{"compound": "pristine TiN (100) facet", "system": "B atom (in BH2; bonded to 2 H, and to N and Ti of the surface) of the adsorbed product of the step BH3 → BH2* + H*, at a coverage of 0.86/nm²", "method": "r²SCAN on r²SCAN+rVV10 geometries", "remark": "the product may have lower forms", "Bader charge of B (ground state) [e]": 1.57, "Bader charge of B (with the core hole, counting its charge) [e]": 0.01, "adsorbate's gain of Bader electrons with the core hole (which overstates the charge transfer)": 1.35}
{"compound": "tantalum disilicide", "space_group": "P6_222", "system": "diffusion of interstitial boron, rate-limiting transition state for 3D diffusion, B with 1 Si and 1 Ta neighbors", "method": "r²SCAN", "Bader charge of B [e]": -1.42, "Bader volume of B [Å³]": 10.8}
{"compound": "wurtzite BeO", "space_group": "P63mc", "system": "B on Be's site next to Li on Be's site, charge 0, atom: B with 4 O at 1.45 to 1.53 Å, part of the defect", "method": "r²SCAN", "Bader charge of B (ground state) [e]": 2.37}
{"compound": "BN", "space_group": "F-43m", "system": "C on B's site next to interstitial H, charge -2, atom: B with 3 N at 1.46 to 1.60 Å and 1 C at 1.59 Å, 1.6 Å from the defect", "method": "r²SCAN", "Bader charge of B (ground state) [e]": 2.15, "change in the Bader charge of B (from the perfect crystal) [e]": -0.04}